DFT results

Al3Sc [Pm-3m], randomly distributed Al vacancies, 4% of Al sites, equivalent to 2.9 per 100 total lattice sites, no thermal vibrations, isotropic average
functional: LDA + Kubo-Greenwood on PBEsol geometries
remark: not checked against measurements
residual resistivity ρ0: 29.9 uOhm cm
concentration-normalised residual resistivity of the defects: 10 μΩ cm per % of sites

WSi2 [I4/mmm], randomly placed Si vacancies, 5.8 per 100 lattice sites, or 9% of the Si sites, atoms at rest, averaged over directions
functional: LDA + Kubo-Greenwood on PBEsol geometries
remark: not checked against measurements; the host has few or slow carriers, so it may be off severalfold
residual resistivity ρ0: 151 uOhm cm
concentration-normalised residual resistivity of the defects: 26 μΩ cm per % of sites

VSi2 [P6222], randomly placed Si atoms on V sites, 12.2 per 100 lattice sites, or 37% of the V sites, atoms at rest, averaged over directions
functional: PBEsol + Kubo-Greenwood
remark: not checked against measurements; the host has few or slow carriers, so it may be off severalfold; the lattice partly rebuilt itself on relaxing; not fully relaxed
residual resistivity ρ0: 174 uOhm cm
concentration-normalised residual resistivity of the defects: 14 μΩ cm per % of sites

RuAl [Pm-3m], randomly placed Al vacancies, 2.8 per 100 lattice sites, or 6% of the Al sites, atoms at rest, averaged over directions
functional: LDA + Kubo-Greenwood on PBEsol geometries
remark: not checked against measurements; run without spin, though such a defect may be magnetic
residual resistivity ρ0: 16.6 uOhm cm
concentration-normalised residual resistivity of the defects: 5.9 μΩ cm per % of sites

Ta [Im-3m], N atoms dispersed at random in the lattice interstices, mean over directions with stationary atoms, 6.0 defects for every 100 sites of the host lattice
functional: LDA + Kubo-Greenwood on PBEsol geometries
remark: not checked against measurements
residual resistivity ρ0: 27.3 uOhm cm
concentration-normalised residual resistivity of the defects: 4.5 μΩ cm per % of sites

NiSi2 [Fm-3m], Ge randomly substituted for Si, 4% of Si sites, equivalent to 2.9 per 100 total lattice sites, no thermal vibrations, isotropic average
functional: PBEsol + Kubo-Greenwood
remark: not checked against measurements; the extrapolation to zero broadening is over 20% unsure; may be somewhat high, as the method gives the perfect crystal a resistivity too
residual resistivity ρ0: 4.7 uOhm cm
concentration-normalised residual resistivity of the defects: 1.6 μΩ cm per % of sites

IrSi [Pnma], Si randomly substituted for Ir, 12% of Ir sites, equivalent to 6.0 per 100 total lattice sites, no thermal vibrations, isotropic average
functional: PBEsol + Kubo-Greenwood
remark: not checked against measurements; part may come from the host's own distortion; a cell changed shape, which a film might not allow
residual resistivity ρ0: 258 uOhm cm
concentration-normalised residual resistivity of the defects: 43 μΩ cm per % of sites

AlRh [Pm-3m], Cu randomly substituted for Al, 12% of Al sites, equivalent to 6.1 per 100 total lattice sites, no thermal vibrations, isotropic average
functional: PBEsol + Kubo-Greenwood
remark: not checked against measurements; the extrapolation to zero broadening is over 20% unsure
residual resistivity ρ0: 34.2 uOhm cm
concentration-normalised residual resistivity of the defects: 5.6 μΩ cm per % of sites

Ru20Al80 with an amorphous structure, melt-quenched, frozen ions
functional: LDA + Kubo-Greenwood on PBEsol geometries
remark: the same calculation in r2SCAN missed its lab check on glasses; a learned potential made the glass
residual resistivity ρ0: 211 uOhm cm

Al3Ir [P6_3/mmc], randomly distributed Ir vacancies, 25% of Ir sites, equivalent to 6.2 per 100 total lattice sites, no thermal vibrations, isotropic average
functional: LDA + Kubo-Greenwood on PBEsol geometries
remark: not checked against measurements; the perfect host distorts too; many defects may have changed form on relaxing
residual resistivity ρ0: 168 uOhm cm
concentration-normalised residual resistivity of the defects: 27 μΩ cm per % of sites

AlNi [Pm-3m], C atoms dispersed at random in the lattice interstices, c = 6.1/100 per lattice site, initialized at the position found in a DFT site search, static ions, averaged over current directions
functional: PBEsol + Kubo-Greenwood
remark: not checked against measurements; the interstitials may not be on their most stable site; another site could change it twofold or more; many interstitials left their starting site; a cell changed shape, which a film might not allow; not fully relaxed
residual resistivity ρ0: 71.7 uOhm cm
concentration-normalised residual resistivity of the defects: 12 μΩ cm per % of sites

Al3Ni [Pnma], Al randomly substituted for Ni, 25% of Ni sites, equivalent to 6.2 per 100 total lattice sites, no thermal vibrations, isotropic average
functional: LDA + Kubo-Greenwood on PBEsol geometries
remark: not checked against measurements; many defects may have changed form on relaxing; a cell changed shape, which a film might not allow
residual resistivity ρ0: 42.7 uOhm cm
concentration-normalised residual resistivity of the defects: 6.8 μΩ cm per % of sites

TiSi2 [Fddd], randomly placed Ti vacancies, 11.9 per 100 lattice sites, or 36% of the Ti sites, atoms at rest, averaged over directions
functional: r²SCAN + Kubo-Greenwood on PBEsol geometries
remark: not checked against measurements
residual resistivity ρ0: 130 uOhm cm
concentration-normalised residual resistivity of the defects: 11 μΩ cm per % of sites

Al3Hf [I4/mmm], atomic site-swapping disorder, tetragonal D0_22, chemical long-range order 0.00 (ordered: 1, random: 0), frozen lattice, mean over directions
functional: PBEsol + Kubo-Greenwood
remark: not checked against measurements; a cell changed shape, which a film might not allow
residual resistivity ρ0: 117 uOhm cm

Ta2N [P-3m1], randomly placed O atoms on N sites, 12.1 per 100 lattice sites, or 36% of the N sites, atoms at rest, averaged over directions
functional: r²SCAN + Kubo-Greenwood on PBEsol geometries
remark: not checked against measurements; the extrapolation to zero broadening is over 20% unsure; a cell changed shape, which a film might not allow
residual resistivity ρ0: 19.6 uOhm cm
concentration-normalised residual resistivity of the defects: 1.6 μΩ cm per % of sites

NZr [Fm-3m], randomly distributed Zr vacancies, 12% of Zr sites, equivalent to 5.8 per 100 total lattice sites, no thermal vibrations, isotropic average
functional: PBEsol + Kubo-Greenwood
remark: not checked against measurements
residual resistivity ρ0: 63.6 uOhm cm
concentration-normalised residual resistivity of the defects: 11 μΩ cm per % of sites

amorphous Re2Al, melt-quenched, atoms at rest
functional: r²SCAN + Kubo-Greenwood on PBEsol geometries
remark: this method missed its lab check on glasses; not fully relaxed; a learned potential made the glass
residual resistivity ρ0: 168 uOhm cm

RhSi [Pnma], O atoms dispersed at random in the lattice interstices, mean over directions with stationary atoms, 6.0 defects for every 100 sites of the host lattice
functional: PBEsol + Kubo-Greenwood
remark: not checked against measurements; may be somewhat high, as the method gives the perfect crystal a resistivity too; the host has few or slow carriers, so it may be off severalfold; many defects may have changed form on relaxing
residual resistivity ρ0: 204 uOhm cm
concentration-normalised residual resistivity of the defects: 34 μΩ cm per % of sites

Pt2Si with an amorphous structure, melt-quenched, frozen ions
functional: LDA + Kubo-Greenwood on PBEsol geometries
remark: the same calculation in r2SCAN missed its lab check on glasses; even the perfect host changes shape in PBEsol, so it may not keep this structure; a learned potential made the glass
residual resistivity ρ0: 158 uOhm cm

TaSi2 [P6222], randomly placed Ta vacancies, 12.2 per 100 lattice sites, or 37% of the Ta sites, atoms at rest, averaged over directions
functional: LDA + Kubo-Greenwood on PBEsol geometries
remark: not checked against measurements
residual resistivity ρ0: 180 uOhm cm
concentration-normalised residual resistivity of the defects: 15 μΩ cm per % of sites

Cu [Fm-3m], Al randomly substituted for Cu, mean over directions with stationary atoms, 2.9 defects for every 100 sites of the host lattice
functional: r²SCAN + Kubo-Greenwood on PBEsol geometries
remark: not checked against measurements
residual resistivity ρ0: 2.8 uOhm cm
concentration-normalised residual resistivity of the defects: 0.97 μΩ cm per % of sites

Ru [P6_3/mmc], H atoms dispersed at random in the lattice interstices, mean over directions with stationary atoms, 6.2 defects for every 100 sites of the host lattice
functional: LDA + Kubo-Greenwood on PBEsol geometries
remark: not checked against measurements
residual resistivity ρ0: 1.9 uOhm cm
concentration-normalised residual resistivity of the defects: 0.30 μΩ cm per % of sites

Ir80N20 with an amorphous structure, melt-quenched, frozen ions
functional: PBEsol + Kubo-Greenwood
remark: the same calculation in r2SCAN missed its lab check on glasses; some light atoms bonded to each other; a learned potential made the glass
residual resistivity ρ0: 117 uOhm cm

Al3Zr with an amorphous structure, melt-quenched, frozen ions
functional: PBEsol + Kubo-Greenwood
remark: the same calculation in r2SCAN missed its lab check on glasses; a learned potential made the glass
residual resistivity ρ0: 162 uOhm cm

CoSi2 [Fm-3m], C randomly substituted for Si, 4% of Si sites, equivalent to 2.9 per 100 total lattice sites, no thermal vibrations, isotropic average
functional: LDA + Kubo-Greenwood on PBEsol geometries
remark: not checked against measurements; many defects may have changed form on relaxing
residual resistivity ρ0: 76.8 uOhm cm
concentration-normalised residual resistivity of the defects: 26 μΩ cm per % of sites

AlMo3 [Pm-3n], atomic site-swapping disorder, chemical long-range order 0.89 on a scale from 0 for random to 1 for ordered, stationary atoms, mean over directions
functional: PBEsol + Kubo-Greenwood
remark: not checked against measurements
residual resistivity ρ0: 103 uOhm cm

Ir [Fm-3m], B atoms dispersed at random in the lattice interstices, mean over directions with stationary atoms, 12.0 defects for every 100 sites of the host lattice
functional: r²SCAN + Kubo-Greenwood on PBEsol geometries
remark: not checked against measurements; spin-orbit coupling, which is left out, would probably raise it
residual resistivity ρ0: 21.7 uOhm cm
concentration-normalised residual resistivity of the defects: 1.8 μΩ cm per % of sites

W [Im-3m], randomly placed interstitial O atoms, 12.0 per 100 lattice sites, atoms at rest, averaged over directions
functional: PBEsol + Kubo-Greenwood
remark: not checked against measurements; spin-orbit coupling, which is left out, would probably raise it; not fully relaxed
residual resistivity ρ0: 90.6 uOhm cm
concentration-normalised residual resistivity of the defects: 7.5 μΩ cm per % of sites

MoSi2 [I4/mmm], P randomly substituted for Si, 9% of Si sites, equivalent to 5.8 per 100 total lattice sites, no thermal vibrations, isotropic average
functional: LDA + Kubo-Greenwood on PBEsol geometries
remark: not checked against measurements; over 15% unsure, as the sampled cells differ; the extrapolation to zero broadening is over 20% unsure; the host has few or slow carriers, so it may be off severalfold
residual resistivity ρ0: 38.1 uOhm cm
concentration-normalised residual resistivity of the defects: 6.5 μΩ cm per % of sites

SiV3 [Pm-3n], randomly distributed Si vacancies, 25% of Si sites, equivalent to 6.2 per 100 total lattice sites, no thermal vibrations, isotropic average
functional: r²SCAN + Kubo-Greenwood on PBEsol geometries
remark: not checked against measurements; many defects may have changed form on relaxing
residual resistivity ρ0: 104 uOhm cm
concentration-normalised residual resistivity of the defects: 17 μΩ cm per % of sites

NTi [Fm-3m], randomly distributed Ti vacancies, 24% of Ti sites, equivalent to 12.0 per 100 total lattice sites, no thermal vibrations, isotropic average
functional: PBEsol + Kubo-Greenwood
remark: not checked against measurements; the cells have too few levels near the Fermi level for a sure extrapolation; the true value may be far higher, owing to localization
residual resistivity ρ0: 883 uOhm cm
concentration-normalised residual resistivity of the defects: 73 μΩ cm per % of sites

Al [Fm-3m], H atoms dispersed at random in the lattice interstices, mean over directions with stationary atoms, 12.0 defects for every 100 sites of the host lattice
functional: LDA + Kubo-Greenwood on PBEsol geometries
remark: not checked against measurements
residual resistivity ρ0: 7.1 uOhm cm
concentration-normalised residual resistivity of the defects: 0.59 μΩ cm per % of sites